Relaxed structures from a DFT study of an N vacancy near the interface of Si3N4 on the polar faces of GaN

They can include metastable forms and reference structures, such as a clean host or a free molecule. Learned potentials proposed many of the starting structures, and made any amorphous part.

A periodic cell (Ga75H21N145Si50, charge +2, net moment 1 μB), relaxed in r2SCAN:
291
Lattice="11.4786 0 0 -0.4415 11.4701 0 -0.2932 -0.2245 23.9293" pbc="T T T"
N 10.211 1.246 0.456
N 0.095 6.632 0.535
N 9.225 4.416 0.703
N 6.148 4.95 0.747
N 7.054 1.955 0.775
N 3.886 2.698 0.837
N 3.101 5.779 0.847
N 2.237 8.884 0.85
N 10.601 9.641 0.788
N 1.751 0.446 0.872
N 0.81 3.574 0.862
N 8.347 7.356 0.9
N 7.471 10.4 0.906
N 5.305 8.067 0.957
N 4.375 11.196 0.997
Ga 8.786 2.516 1.283
Ga 10.185 7.844 1.346
Ga 9.284 10.964 1.318
Ga 0.452 1.683 1.394
Ga 5.742 3.148 1.432
Ga 10.999 4.888 1.441
Ga 4.786 6.26 1.435
Ga 1.842 7.044 1.376
Ga 0.896 10.193 1.415
Ga 6.659 0.285 1.53
Ga 2.633 4.101 1.481
Ga 7.866 5.562 1.461
Ga 7.043 8.628 1.544
Ga 3.384 0.952 1.59
Ga 3.976 9.339 1.555
N 8.827 2.513 3.279
N 11.001 4.84 3.35
N 10.139 7.85 3.301
N 9.252 10.942 3.289
N 6.597 0.201 3.445
N 0.387 1.746 3.356
N 5.69 3.252 3.376
N 2.607 4.009 3.415
N 7.899 5.555 3.372
N 4.845 6.314 3.397
N 1.729 7.099 3.353
N 7.045 8.626 3.448
N 0.85 10.133 3.38
N 3.498 0.968 3.493
N 3.944 9.375 3.458
Ga 1.699 0.453 4.04
Ga 10.12 1.24 4.005
Ga 7.053 2.007 4.004
Ga 0.836 3.517 4.015
Ga 9.241 4.28 3.992
Ga 6.131 5.031 4.033
Ga 3.054 5.816 4.003
Ga -0.018 6.612 4.023
Ga 8.383 7.341 4.016
Ga 2.152 8.869 4.047
Ga 10.563 9.649 3.981
Ga 7.507 10.42 4.04
Ga 3.935 2.758 4.075
Ga 5.272 8.085 4.067
Ga 4.387 11.166 4.091
N 9.232 4.28 5.937
N 10.547 9.652 5.938
N 1.702 0.462 5.994
N 10.11 1.228 5.963
N 7.028 1.994 5.955
N 3.923 2.756 6.009
N 0.828 3.516 5.963
N 6.134 5.035 5.968
N 3.038 5.813 5.958
N -0.049 6.591 5.964
N 8.363 7.348 5.952
N 5.252 8.1 5.996
N 2.147 8.882 5.987
N 7.48 10.415 5.978
N 4.368 11.168 6.024
Ga 6.584 0.212 6.619
Ga 3.465 0.972 6.639
Ga 0.393 1.739 6.641
Ga 8.785 2.499 6.601
Ga 5.695 3.253 6.616
Ga 2.59 4.034 6.616
Ga 10.996 4.798 6.595
Ga 7.903 5.561 6.568
Ga 4.803 6.306 6.605
Ga 1.726 7.093 6.604
Ga 10.118 7.883 6.606
Ga 7.026 8.624 6.588
Ga 3.916 9.374 6.62
Ga 0.823 10.153 6.64
Ga 9.239 10.915 6.625
N 8.764 2.5 8.55
N 10.994 4.797 8.545
N 7.886 5.574 8.502
N 4.793 6.296 8.549
N 1.716 7.095 8.541
N 7.004 8.63 8.526
N 6.557 0.197 8.574
N 3.452 0.972 8.593
N 0.393 1.732 8.611
N 5.676 3.242 8.56
N 2.579 4.024 8.569
N 10.111 7.912 8.554
N 3.897 9.362 8.558
N 0.821 10.155 8.609
N 9.223 10.913 8.581
Ga 9.205 4.308 9.128
Ga -0.057 6.608 9.141
Ga 8.339 7.36 9.129
Ga 5.241 8.091 9.139
Ga 10.09 1.23 9.204
Ga 6.998 1.979 9.2
Ga 3.902 2.76 9.214
Ga 0.83 3.521 9.242
Ga 6.135 5.027 9.154
Ga 3.015 5.809 9.192
Ga 2.138 8.863 9.224
Ga 7.452 10.398 9.191
Ga 4.327 11.144 9.176
Ga 1.711 0.45 9.29
Ga 10.549 9.681 9.293
N 8.333 7.385 11.047
N 10.056 1.242 11.144
N 9.179 4.344 11.051
N 6.132 4.997 11.102
N 2.994 5.808 11.133
N -0.081 6.641 11.061
N 5.24 8.062 11.075
N 4.274 11.097 11.12
N 6.981 1.953 11.171
N 3.89 2.766 11.176
N 0.808 3.529 11.236
N 2.137 8.834 11.181
N 7.427 10.393 11.157
N 1.722 0.437 11.294
N 10.548 9.745 11.33
Ga 10.94 4.87 11.641
Ga 6.479 0.141 11.725
Ga 8.762 2.566 11.688
Ga 7.856 5.631 11.711
Ga 4.786 6.268 11.675
Ga 10.074 7.904 11.746
Ga 6.988 8.595 11.71
Ga 3.92 9.284 11.746
Ga 3.503 0.976 11.814
Ga 5.669 3.234 11.767
Ga 1.658 7.049 11.799
Ga 0.338 1.718 11.855
Ga 2.579 4.06 11.892
Ga 9.116 10.999 11.863
Ga 0.919 10.102 12.004
H 0.18 1.51 13.391
H 3.944 1.187 13.475
N 8.908 2.95 13.541
N 6.06 -0.094 13.553
N 10.748 5.192 13.572
N 8.035 5.782 13.638
N 4.979 6.131 13.57
N 6.953 8.315 13.614
N 1.363 7.107 13.721
N 9.955 7.82 13.653
N 4.023 8.679 13.747
N 5.543 3.161 13.839
N 2.906 4.274 13.766
N 8.956 -0.014 13.946
H -0.06 4.525 13.983
N 1.542 9.799 13.956
H 6.508 3.396 14.094
Si 9.104 4.573 14.07
H 4.212 9.625 14.114
Si -0.255 6.817 14.242
Si 8.352 7.421 14.16
Si 5.464 7.626 14.188
Si 4.509 4.676 14.286
H 0.39 2.642 14.396
Si 5.462 1.285 14.468
Si 2.35 8.304 14.458
H 9.266 10.963 14.48
Si 8.757 1.703 14.678
Si 6.898 11.161 14.653
N 0.507 3.363 15.118
N 7.165 1.373 15.243
Si 2.135 3.87 15.222
Si 0.821 10.559 15.23
N 1.433 0.77 15.506
N 10.592 10.606 15.643
N 9.162 4.31 15.737
N 3.334 2.7 15.799
N 4.575 0.441 15.893
N 10.008 1.809 15.906
N 5.661 7.658 15.911
N 8.397 7.842 15.891
N 4.639 4.864 16.008
N -0.419 6.732 15.995
N 6.55 10.224 16.048
Si 10.565 3.421 16.131
N 2.748 7.942 16.147
Si 2.949 1.145 16.23
Si -0.205 0.758 16.256
H 9.014 5.089 16.363
N 1.927 5.159 16.409
Si 6.979 8.601 16.488
H 6.57 2.166 16.747
Si 4.571 3.357 16.814
Si 9.764 7.516 16.86
Si 4.322 7.868 16.888
N 1.192 9.953 16.865
Si 5.097 10.832 16.909
Si 0.471 5.669 17.112
Si 3.422 5.333 17.191
Si -0.454 10.138 17.256
N 5.921 2.577 17.453
Si 2.416 9.062 17.533
N 4.14 9.52 17.482
N 11.04 4.118 17.593
N 2.541 1.261 17.884
H 6.796 6.054 17.911
N 10.164 8.881 17.881
N 11.178 0.223 17.989
N 9.406 6.359 18.057
N 4.066 6.619 18.098
N 3.603 3.895 18.166
N 6.941 8.795 18.25
H 1.919 0.565 18.266
H 9.039 2.025 18.292
N 6.453 0.119 18.379
N 0.614 6.626 18.54
Si 7.962 5.962 18.807
Si 5.972 1.703 18.913
Si 2.818 2.59 18.886
Si 7.057 10.367 18.991
N 9.633 2.12 19.12
Si 10.081 3.798 19.054
N 2.031 8.693 19.215
Si 10.614 6.353 19.319
N 8.418 4.423 19.375
Si 10.366 0.621 19.482
Si 10.101 9.163 19.564
N 8.79 10.579 19.735
N 4.26 1.918 19.801
Si 4.278 6.135 19.797
Si 6.509 8.044 19.804
Si 1.598 7.182 19.894
N 1.613 2.973 20.058
N 11.018 4.832 20.067
N 5.456 4.796 20.163
N 2.584 5.778 20.237
N 10.022 7.637 20.249
N 3.723 10.42 20.249
N 6.577 2.482 20.318
N 7.575 6.839 20.292
N 4.921 7.712 20.347
N -0.065 9.946 20.284
Si 1.758 10.005 20.396
N 2.128 0.322 20.499
Si 7.192 4.075 20.482
Si 1.242 4.592 20.619
N 6.523 9.721 20.553
Si 3.793 0.481 20.742
Si 5.009 3.22 20.727
Si 4.755 9.335 21.01
H -0.376 10.617 20.984
N 11.007 0.959 21.147
Si 1.172 1.565 21.088
Si 8.869 7.304 21.441
Si 8.038 10.184 21.435
N 0.773 7.321 21.543
H 0.281 8.212 21.52
N 8.505 0.305 22.129
N 7.396 4.302 22.205
N 8.588 8.81 22.172
N 4.543 3.465 22.347
N 0.866 4.796 22.32
N 4.084 0.806 22.423
N 9.628 5.984 22.359
N 10.184 3.057 22.549
H 5.39 6.011 22.519
Si 9.889 1.312 22.555
N 1.694 2.233 22.591
H 7.71 0.563 22.72
Si -0.068 6.209 22.658
N 4.737 9.528 22.66
Si 9.016 4.388 22.873
Si 5.78 4.655 22.939
Si 3.422 2.314 23.068
Si 0.441 3.351 23.081
Si 4.117 10.896 23.255
H 10.255 9.398 23.695
H 8.002 7.218 23.817
H 2 8.662 23.756
H 7.083 10.072 23.828
H 4.982 7.997 23.872

A periodic cell (Ga75H21N145Si50, charge +2, net moment 1 μB), relaxed in r2SCAN:
291
Lattice="11.4786 0 0 -0.4415 11.4701 0 -0.2932 -0.2245 23.9293" pbc="T T T"
N 10.244 1.191 0.465
N 0.075 6.534 0.616
N 9.235 4.355 0.709
N 7.075 1.916 0.77
N 3.92 2.635 0.827
N 6.161 4.906 0.752
N 10.611 9.576 0.808
N 1.779 0.375 0.865
N 0.829 3.497 0.886
N 3.109 5.72 0.857
N 8.357 7.3 0.911
N 5.316 8.024 0.92
N 2.228 8.803 0.873
N 7.486 10.35 0.878
N 4.398 11.107 0.93
Ga 8.806 2.457 1.282
Ga 9.299 10.911 1.319
Ga 0.478 1.61 1.406
Ga 5.765 3.102 1.432
Ga 4.797 6.216 1.427
Ga 1.843 6.972 1.401
Ga 10.186 7.788 1.381
Ga 0.904 10.127 1.42
Ga 6.659 0.234 1.475
Ga 2.655 4.035 1.482
Ga 11.003 4.802 1.475
Ga 7.88 5.508 1.469
Ga 7.051 8.581 1.522
Ga 3.976 9.274 1.541
Ga 3.416 0.886 1.572
N 8.841 2.47 3.281
N 10.145 7.806 3.326
N 9.261 10.901 3.289
N 6.603 0.158 3.407
N 0.406 1.694 3.363
N 5.703 3.213 3.375
N 2.622 3.961 3.417
N 11.01 4.784 3.376
N 7.91 5.512 3.38
N 4.856 6.276 3.391
N 1.737 7.049 3.371
N 7.051 8.587 3.43
N 3.952 9.332 3.447
N 0.859 10.088 3.385
N 3.517 0.921 3.476
Ga 1.718 0.407 4.04
Ga 10.132 1.198 4.006
Ga 7.063 1.959 3.989
Ga 0.852 3.468 4.022
Ga 9.246 4.234 4.005
Ga 6.141 4.992 4.032
Ga 3.068 5.77 4.004
Ga -0.012 6.564 4.035
Ga 8.384 7.303 4.018
Ga 2.163 8.825 4.047
Ga 10.571 9.611 3.987
Ga 7.51 10.383 4.023
Ga 3.951 2.712 4.069
Ga 5.281 8.047 4.06
Ga 4.405 11.121 4.077
N 7.036 1.966 5.946
N 9.238 4.254 5.947
N 10.554 9.628 5.942
N 1.714 0.436 5.993
N 10.119 1.203 5.964
N 3.933 2.728 6.004
N 0.838 3.488 5.969
N 6.141 5.009 5.968
N 3.048 5.783 5.959
N -0.043 6.563 5.973
N 8.366 7.324 5.954
N 5.26 8.074 5.991
N 2.156 8.855 5.988
N 7.485 10.391 5.965
N 4.379 11.142 6.012
Ga 6.592 0.187 6.612
Ga 3.477 0.946 6.634
Ga 0.402 1.714 6.64
Ga 8.79 2.474 6.601
Ga 5.704 3.226 6.611
Ga 2.601 4.006 6.617
Ga 11.004 4.77 6.6
Ga 7.907 5.538 6.571
Ga 4.811 6.282 6.602
Ga 1.734 7.064 6.601
Ga 10.122 7.859 6.604
Ga 7.032 8.604 6.584
Ga 3.925 9.351 6.613
Ga 0.83 10.128 6.637
Ga 9.243 10.892 6.621
N 8.768 2.493 8.55
N 10.999 4.788 8.549
N 7.889 5.567 8.505
N 4.798 6.287 8.546
N 1.72 7.081 8.539
N 7.01 8.624 8.523
N 6.562 0.19 8.569
N 3.46 0.964 8.588
N 0.397 1.726 8.609
N 5.682 3.233 8.559
N 2.586 4.014 8.57
N 10.114 7.902 8.551
N 3.906 9.355 8.551
N 0.824 10.147 8.606
N 9.226 10.907 8.578
Ga 9.21 4.301 9.128
Ga -0.054 6.602 9.139
Ga 8.343 7.355 9.13
Ga 5.248 8.082 9.132
Ga 10.094 1.226 9.202
Ga 7.003 1.972 9.199
Ga 3.908 2.751 9.215
Ga 0.836 3.516 9.243
Ga 6.138 5.019 9.155
Ga 3.021 5.8 9.191
Ga 2.145 8.853 9.206
Ga 7.455 10.392 9.189
Ga 4.333 11.138 9.17
Ga 1.717 0.447 9.279
Ga 10.549 9.673 9.284
N 8.336 7.395 11.049
N 10.058 1.258 11.143
N 9.184 4.356 11.051
N 6.132 5.003 11.104
N 2.998 5.815 11.135
N -0.083 6.652 11.061
N 5.247 8.066 11.067
N 4.278 11.106 11.115
N 6.984 1.961 11.172
N 3.892 2.772 11.18
N 0.813 3.543 11.241
N 2.142 8.837 11.159
N 7.427 10.401 11.156
N 1.723 0.454 11.279
N 10.543 9.753 11.32
Ga 10.942 4.884 11.646
Ga 6.481 0.15 11.725
Ga 8.763 2.582 11.691
Ga 7.857 5.64 11.707
Ga 4.79 6.279 11.679
Ga 6.99 8.604 11.709
Ga 3.924 9.292 11.721
Ga 3.504 0.982 11.817
Ga 5.67 3.242 11.766
Ga 1.658 7.058 11.785
Ga 10.073 7.915 11.757
Ga 0.341 1.732 11.851
Ga 2.584 4.07 11.898
Ga 9.115 11.016 11.859
Ga 0.918 10.115 11.952
H 0.18 1.553 13.392
H 3.94 1.199 13.472
N 8.892 2.998 13.542
N 6.066 -0.065 13.556
N 10.751 5.229 13.581
N 8.028 5.809 13.629
N 4.98 6.162 13.578
N 6.949 8.343 13.616
N 1.359 7.149 13.711
N 9.95 7.846 13.676
N 4.025 8.72 13.719
N 5.546 3.185 13.843
N 2.91 4.313 13.777
N 8.956 0.044 13.924
N 1.53 9.857 13.883
H -0.057 4.565 13.993
H 6.514 3.424 14.086
Si 9.101 4.614 14.075
H 4.225 9.669 14.075
Si 8.338 7.441 14.169
Si 5.46 7.661 14.196
Si 4.518 4.706 14.295
Si -0.249 6.852 14.261
H 0.391 2.715 14.418
Si 2.345 8.365 14.401
Si 5.483 1.316 14.472
H 9.276 11.031 14.467
Si 6.917 11.186 14.644
Si 8.757 1.753 14.677
N 0.517 3.428 15.145
Si 0.757 10.646 15.107
N 7.172 1.399 15.248
Si 2.143 3.929 15.238
N 1.444 0.831 15.472
N 10.538 10.728 15.549
N 9.168 4.391 15.749
N 3.342 2.746 15.809
N 4.602 0.491 15.906
N 10.008 1.911 15.901
N 5.644 7.688 15.922
N 8.367 7.812 15.906
N 4.655 4.892 16.022
N -0.384 6.792 16.03
N 6.593 10.241 16.038
N 2.759 8.043 16.092
Si -0.203 0.858 16.211
Si 2.961 1.185 16.218
Si 10.577 3.523 16.16
N 1.947 5.234 16.426
H 8.972 5.168 16.362
Si 6.971 8.611 16.535
H 6.595 2.209 16.738
N 1.091 9.972 16.704
Si 4.591 3.382 16.822
Si 9.752 7.53 16.858
Si 4.306 7.888 16.903
Si 5.184 10.898 16.912
Si 3.436 5.346 17.206
Si 0.533 5.793 17.183
Si -0.532 10.207 17.155
Si 2.466 9.307 17.281
N 4.174 9.585 17.413
N 5.946 2.607 17.453
N 11.079 4.222 17.62
N 10.099 8.945 17.788
N 11.183 0.294 17.918
N 2.528 1.259 17.879
H 6.866 6.099 17.957
H 1.705 0.723 18.132
N 9.468 6.428 18.125
N 4.023 6.647 18.112
N 3.61 3.909 18.179
H 9.071 2.099 18.348
N 6.907 8.818 18.291
N 6.53 0.147 18.366
N 0.729 6.826 18.656
Si 6.02 1.71 18.9
Si 2.836 2.584 18.893
Si 8.009 6.046 18.883
N 9.705 2.184 19.148
Si 10.126 3.875 19.081
Si 7.094 10.374 19.054
N 8.466 4.482 19.414
Si 10.697 6.454 19.372
Si 10.406 0.655 19.465
Si 10.142 9.203 19.469
N 8.907 10.608 19.718
N 4.292 1.921 19.781
Si 4.312 6.079 19.791
Si 1.897 10.122 19.815
N 0.119 9.952 19.897
Si 6.496 8.151 19.954
N 3.786 10.477 20.009
N 1.614 2.921 20.064
N 5.496 4.769 20.147
N -0.385 4.905 20.076
Si 1.637 7.082 20.24
N 6.624 2.473 20.307
N 2.625 5.67 20.349
N 10.085 7.737 20.295
N 2.405 8.546 20.285
N 7.61 6.919 20.354
N 4.938 7.624 20.367
N 2.191 0.27 20.534
Si 7.226 4.072 20.48
N 6.664 9.766 20.612
Si 3.865 0.459 20.708
Si 5.052 3.198 20.721
Si 1.268 4.523 20.675
H -0.094 10.575 20.681
Si 3.974 8.988 20.866
N 11.067 0.893 21.142
Si 1.216 1.507 21.102
Si 8.12 10.181 21.441
Si 8.918 7.352 21.482
H 0.335 8.162 21.748
N 0.721 7.225 21.77
N 8.556 0.312 22.107
N 7.407 4.263 22.21
N 4.576 3.424 22.339
N 8.689 8.845 22.256
N 4.16 0.756 22.389
N 0.854 4.724 22.367
N 9.615 5.952 22.385
H 5.402 5.967 22.52
N 4.114 9.307 22.516
H 7.725 0.584 22.636
Si 9.929 1.268 22.558
N 1.739 2.177 22.6
N 10.206 3.006 22.552
Si -0.121 6.105 22.768
Si 9.02 4.342 22.88
Si 5.8 4.616 22.945
Si 3.477 2.256 23.055
Si 0.464 3.272 23.107
Si 3.974 10.763 23.188
H 10.228 9.321 23.715
H 8.032 7.145 23.827
H 4.939 7.928 23.834
H 2.024 8.564 23.784
H 7.171 10.018 23.795

A periodic cell (Ga75H21N145Si50, charge +2, net moment 1 μB), relaxed in r2SCAN:
291
Lattice="11.4786 0 0 -0.4415 11.4701 0 -0.2932 -0.2245 23.9293" pbc="T T T"
H 7.312 10.369 0.075
N 10.191 1.229 0.449
N 0.06 6.635 0.524
N 9.191 4.402 0.694
N 6.125 4.953 0.74
N 6.996 1.908 0.752
N 3.857 2.713 0.832
N 0.779 3.577 0.85
N 3.083 5.788 0.833
N 2.224 8.892 0.821
N 10.59 9.638 0.792
N 1.734 0.447 0.863
N 8.33 7.35 0.921
N 5.305 8.091 0.905
N 4.426 11.192 0.942
N 7.487 10.409 1.065
Ga 8.763 2.497 1.251
Ga 0.436 1.688 1.382
Ga 5.711 3.154 1.423
Ga 10.968 4.888 1.431
Ga 4.767 6.267 1.426
Ga 1.815 7.05 1.353
Ga 10.165 7.843 1.352
Ga 0.886 10.197 1.411
Ga 9.305 10.972 1.361
Ga 3.38 0.941 1.545
Ga 2.599 4.112 1.474
Ga 7.848 5.559 1.456
Ga 3.965 9.357 1.503
Ga 7.043 8.612 1.584
Ga 6.675 0.286 1.656
N 0.374 1.751 3.348
N 8.802 2.506 3.258
N 10.984 4.843 3.341
N 1.716 7.104 3.335
N 10.127 7.855 3.308
N 9.256 10.945 3.325
N 5.68 3.256 3.367
N 2.593 4.015 3.405
N 7.885 5.554 3.37
N 4.833 6.326 3.382
N 3.94 9.384 3.414
N 0.844 10.136 3.373
N 6.587 0.211 3.527
N 3.494 0.965 3.459
N 7.03 8.621 3.478
Ga 1.692 0.46 4.027
Ga 10.111 1.249 4.013
Ga 7.041 2.029 4.036
Ga 0.822 3.522 4.009
Ga 9.226 4.277 3.983
Ga 6.117 5.039 4.028
Ga 3.039 5.822 3.995
Ga -0.029 6.614 4.019
Ga 8.376 7.335 4.027
Ga 2.148 8.872 4.032
Ga 10.565 9.648 3.998
Ga 3.92 2.757 4.06
Ga 5.253 8.092 4.071
Ga 7.511 10.414 4.073
Ga 4.361 11.165 4.103
N 9.225 4.282 5.929
N 3.031 5.818 5.948
N 10.546 9.656 5.948
N 1.698 0.469 5.983
N 10.103 1.237 5.967
N 7.021 2.008 5.974
N 3.915 2.76 5.996
N 0.821 3.522 5.957
N 6.124 5.042 5.962
N -0.053 6.595 5.959
N 8.358 7.351 5.96
N 5.24 8.108 5.996
N 2.145 8.887 5.973
N 7.477 10.418 6
N 4.355 11.171 6.029
Ga 6.575 0.217 6.626
Ga 3.456 0.981 6.644
Ga 0.39 1.746 6.642
Ga 8.781 2.508 6.614
Ga 5.681 3.263 6.622
Ga 2.584 4.039 6.612
Ga 10.989 4.802 6.593
Ga 7.895 5.562 6.569
Ga 4.793 6.312 6.606
Ga 1.721 7.098 6.6
Ga 10.115 7.887 6.611
Ga 7.018 8.626 6.597
Ga 3.906 9.379 6.63
Ga 0.823 10.16 6.64
Ga 9.239 10.922 6.636
N 10.992 4.804 8.541
N 7.882 5.58 8.5
N 4.79 6.304 8.547
N 1.716 7.103 8.536
N 7.001 8.637 8.53
N 6.552 0.206 8.578
N 3.449 0.983 8.595
N 0.392 1.74 8.609
N 8.763 2.509 8.556
N 5.669 3.251 8.562
N 2.577 4.032 8.564
N 10.11 7.918 8.556
N 3.894 9.371 8.562
N 0.822 10.164 8.607
N 9.223 10.922 8.586
Ga 9.205 4.317 9.131
Ga -0.055 6.614 9.141
Ga 8.337 7.366 9.13
Ga 5.237 8.097 9.145
Ga 10.09 1.239 9.21
Ga 6.994 1.99 9.204
Ga 3.897 2.769 9.225
Ga 0.83 3.529 9.244
Ga 6.131 5.035 9.159
Ga 3.012 5.816 9.195
Ga 2.136 8.87 9.228
Ga 7.449 10.407 9.195
Ga 4.322 11.154 9.185
Ga 1.71 0.458 9.298
Ga 10.55 9.69 9.296
N 8.336 7.395 11.044
N 10.058 1.253 11.147
N 9.184 4.356 11.05
N 6.134 5.006 11.103
N 2.996 5.817 11.136
N -0.073 6.649 11.059
N 5.241 8.071 11.077
N 4.273 11.108 11.125
N 6.98 1.967 11.172
N 3.889 2.777 11.185
N 0.813 3.541 11.236
N 2.139 8.842 11.179
N 7.428 10.405 11.159
N 1.723 0.448 11.297
N 10.551 9.756 11.328
Ga 10.945 4.88 11.644
Ga 6.479 0.155 11.727
Ga 8.764 2.578 11.689
Ga 7.86 5.64 11.712
Ga 4.788 6.277 11.68
Ga 10.08 7.913 11.741
Ga 6.991 8.606 11.709
Ga 3.502 0.986 11.837
Ga 5.668 3.245 11.776
Ga 1.663 7.059 11.805
Ga 3.92 9.294 11.75
Ga 0.34 1.73 11.861
Ga 2.581 4.072 11.908
Ga 9.118 11.01 11.871
Ga 0.923 10.11 12.007
H 0.181 1.543 13.397
H 3.929 1.195 13.476
N 8.912 2.966 13.538
N 6.071 -0.06 13.556
N 10.76 5.203 13.574
N 8.046 5.793 13.633
N 4.989 6.141 13.573
N 9.97 7.828 13.643
N 6.961 8.322 13.609
N 1.377 7.118 13.728
N 4.033 8.692 13.744
N 2.909 4.3 13.784
N 8.972 0.002 13.944
N 5.549 3.178 13.852
N 1.56 9.81 13.944
H -0.048 4.538 13.988
H 6.516 3.417 14.097
Si 9.114 4.585 14.069
H 4.224 9.636 14.114
Si -0.244 6.83 14.246
Si 8.366 7.432 14.15
Si 5.471 7.638 14.185
Si 4.514 4.696 14.304
H 0.417 2.676 14.414
Si 5.49 1.312 14.49
Si 2.362 8.319 14.465
H 9.283 10.983 14.483
Si 8.778 1.722 14.679
Si 6.913 11.185 14.651
N 0.525 3.393 15.14
Si 0.852 10.586 15.216
N 7.187 1.395 15.251
Si 2.148 3.907 15.251
N 1.476 0.798 15.473
N 10.624 10.64 15.625
N 9.169 4.328 15.738
N 3.353 2.732 15.816
N 4.6 0.467 15.903
N 10.036 1.832 15.89
N 5.662 7.679 15.904
N 8.416 7.855 15.869
N 4.644 4.897 16.03
N -0.411 6.751 15.995
N 6.564 10.243 16.036
Si 10.575 3.446 16.142
Si -0.16 0.794 16.231
Si 2.974 1.169 16.231
N 2.771 7.972 16.159
H 9.029 5.12 16.348
N 1.933 5.195 16.448
Si 6.997 8.613 16.454
H 6.576 2.194 16.764
Si 4.579 3.388 16.836
N 1.225 9.985 16.845
Si 9.781 7.553 16.856
Si 4.34 7.902 16.902
Si 5.128 10.858 16.927
Si 0.461 5.705 17.137
Si 3.433 5.367 17.222
Si -0.42 10.178 17.246
N 5.927 2.601 17.47
Si 2.431 9.1 17.545
N 4.16 9.55 17.518
N 11.041 4.16 17.598
H 6.804 6.033 17.822
N 2.553 1.271 17.887
N 10.215 8.901 17.863
N -0.197 0.294 17.953
N 9.404 6.408 18.064
N 4.087 6.658 18.13
H 1.838 0.631 18.209
N 3.607 3.918 18.189
N 6.972 8.795 18.19
H 8.951 2.096 18.326
N 6.48 0.133 18.378
N 0.578 6.675 18.565
Si 7.946 5.963 18.75
Si 5.981 1.704 18.919
Si 2.806 2.606 18.888
Si 7.195 10.402 18.931
Si 10.065 3.843 19.041
N 9.628 2.164 19.088
N 2.024 8.739 19.23
N 8.39 4.434 19.344
Si 10.335 0.639 19.393
Si 10.568 6.446 19.365
Si 10.003 9.265 19.534
N 8.838 10.677 19.456
Si 6.507 8.048 19.714
N 4.239 1.921 19.815
Si 4.26 6.18 19.838
Si 1.574 7.221 19.892
N 1.58 2.994 20.045
N 10.979 4.889 20.067
N 5.427 4.825 20.178
N 7.511 6.803 20.232
N 6.554 2.513 20.324
N 2.56 5.817 20.251
N 9.895 7.743 20.281
N -0.116 9.971 20.282
N 4.926 7.766 20.407
N 6.57 9.697 20.396
Si 1.676 10.01 20.438
N 3.685 10.404 20.449
N 2.109 0.329 20.537
Si 7.161 4.119 20.462
Si 1.201 4.62 20.61
Si 4.984 3.24 20.723
Si 3.763 0.508 20.786
Si 4.9 9.432 20.968
H -0.44 10.656 20.965
N 10.961 0.966 21.112
Si 1.123 1.579 21.073
N 0.693 7.331 21.516
Si 8.733 7.318 21.452
H 0.177 8.209 21.478
Si 7.357 10.052 21.942
N 8.382 0.237 22.193
N 7.358 4.32 22.197
N 4.501 3.513 22.341
N 0.811 4.802 22.315
N 9.569 5.991 22.345
N 8.244 8.692 22.308
N 4.11 0.882 22.44
Si 9.831 1.253 22.514
N 10.126 3.028 22.54
H 5.373 6.051 22.535
N 5.54 10.069 22.525
H 7.614 0.758 22.635
N 1.66 2.248 22.579
Si -0.135 6.214 22.636
Si 8.979 4.385 22.857
Si 5.752 4.682 22.926
Si 3.379 2.368 23.062
Si 0.387 3.348 23.065
Si 4.53 11.193 23.264
H 1.945 8.689 23.727
H 10.246 9.415 23.701
H 7.979 7.28 23.841
H 5.059 7.904 23.817
